{"formula": "KTaO3", "sg": "No. 148", "xc": "DFT-r2SCAN", "mass density [g cm⁻³]": 5.85, "energy above the lowest-energy combination of other phases [meV/atom]": 50, "cohesive energy per atom [eV atom⁻¹]": 6.32, "observed": "KTaO3 (perovskite, Pm-3m): density 6.97 g/cm³"}
{"formula": "ordered Mg0.75Cd0.25S", "sg": "No. 31", "case": "compare: mixture", "xc": "RPBE", "volume calculated with the RPBE functional [Å³ per atom]": 24.59, "E_form (GGA-RPBE) [eV atom⁻¹]": -1.207}
{"formula": "Cs2NaAu3Bi2", "sg": "R3m", "xc": "r2SCAN+rVV10", "atomic volume [Å³ per atom]": 33}
{"formula": "TiVH", "sg": "P4/nmm", "xc": "DFT-r2SCAN", "atomic volume [Å³ per atom]": 11}
{"formula": "RbLiMoO4", "sg": "Cc", "xc": "r2SCANh", "calculated Eg^dir [eV]": 6.01, "mass density [g cm⁻³]": 3.27, "energy above the lowest-energy combination of other phases [meV/atom]": -14}
{"formula": "perovskite KVF3", "case": "transition: Néel", "xc": "r2SCAN linear response", "mean-field Néel temperature T_N from linear-response theory [K]": 189, "magnon bandwidth from linear-response theory [meV]": 33, "spin-wave velocity (linear response) [km/s]": 12.0}
{"formula": "Li4MnOBr4", "sg": "No. 156", "xc": "DFT-r2SCAN", "atomic volume [Å³ per atom]": 19}
{"formula": "ScZnAl", "sg": "No. 186", "xc": "the RPA on formation and cohesion (on PBEsol's orbitals)", "formation energy from exact exchange plus RPA correlation (EXX+RPA) [eV atom⁻¹]": -0.45, "RPA atomization energy per atom [eV atom⁻¹]": 3.09}